Simulation summary

| formula | symmetry | system | theory | remark | total magnetic moment per atom [μ_B/atom] |
|---|---|---|---|---|---|
| YbIr | - | (110) surface slab, thickness ≈ 12 Å, Co substituted for the outermost Ir | MS-B86bl | 4f moments left out | 0.43 |
| MnRuIrGe(110) slab | F4̄3m, No. 216 | film 4.2 angstroms in thickness | r²SCAN+rVV10 | doubtful | 0.78 |
| TaNb₂Co₉ | - | (0001) surface slab, thickness ≈ 12 Å, indices referred to the ordered cell | HSE06 hybrid DFT | - | 0.71 |
| V₂TaNbO₈ | Immm, No. 71 | - | HSE06 hybrid DFT | - | 0.33 |
| BaMnPtO₆(112̄0) slab | P312, No. 149 | film 5.1 angstroms in thickness | LDA+U | - | 0.22 |
| CoPdCuSn(112̄0) slab | P3m1, No. 156 | film 3.9 angstroms in thickness | r2SCAN meta-GGA | - | 0.52 |
| LaTiGe | P4/nmm | (100) surface, 4.1 Å film | r2SCAN meta-GGA | - | 0.41 |
| NiRh₇Pd₂ | C2, No. 5 | - | HSEsol | - | 1.15 |
| FePt4Ni3 | I4/mmm | - | r2SCAN meta-GGA | - | 0.96 |
| KTbS₂(112̄0) slab | R3̄m, No. 166 | film 4.0 angstroms in thickness | HSE06 hybrid DFT | - | 1.50 |
| GdVO₃ | Pnma, No. 62 | - | r2SCAN meta-GGA | not the ground state | 1.80 |
| BaVNiP2 | I-4m2 | - | SOGGA | - | 0.19 |
| Co₄PtAl₅(110) slab | P4/mmm, No. 123 | film 4.0 angstroms in thickness | DFT (PBEsol) | doubtful | 0.29 |
| CrPt | P4/mmm | (101) surface, 8.7 Å film | DFT (PBEsol) | not the ground state; doubtful: the cells may be in different spin or electronic states, so their differences needn't come from the stated change | 0.18 |
| YTiGe(100) slab | I4/mmm, No. 139 | film 8.0 angstroms in thickness | r2SCAN meta-GGA | - | 0.63 |
| HfMn₂ | P6₃/mmc, No. 194 | - | HSE03 | doubtful | 0.88 |
| potassium chromium disulfide(112̄0) slab | P3̄m1, No. 164 | film 7.2 angstroms in thickness | mBEEF | - | 0.75 |
| Fe₃Co₂(001) slab | I4/mmm, No. 139 | film 7.0 angstroms in thickness | r²SCAN+SOC | - | 2.64 |
| CrFe₂PtPd₂ | C2/m, No. 12 | - | DFT (PBEsol) | - | 1.50 |
| Ti₃Au₄ | I4/mmm, No. 139 | - | HSEsol | - | 0.09 |
| NiS6F2 | C2/m | sheet, 2 layers | TASK | not the ground state | 0.22 |
| TiAlBr₅Cl | P1, No. 1 | - | r2SCAN meta-GGA | - | 0.12 |
| Mn₂AgAuCu₂Al₂ | P4̄m2, No. 115 | - | AM05 | - | 0.90 |
| Zr2VTe6 | C2/m | - | DFT-LDA | - | 0.17 |